MACE-MPA-0 (machine-learned potential) predicts that MgSeO₄ in #82 has a bulk modulus of 14 GPa. HSE06 predicts that Pt incorporated on the Sn sublattice in černýite (Cu₂CdSnS₄) (1-in-5 replacement) (remark: doubtful: it includes the strain energy of another functional's geometry) has a substitution energy of 2.54 eV. PBEsol predicts that Sc₂Fe₃Cu in #194 has a magnetic moment of 0.67 μB per atom. HISS predicts that Fe₂Co₃Pd₂ in #12 (remark: doubtful: it relaxed to a cell whose proportions differ from the given one's by over 8%) has a density of states within about 0.4 eV of the Fermi level of 0.279 states/eV per atom, a spin polarisation near the Fermi level of -23.55 % and a largest spin moment on one atom of 3.429 μB.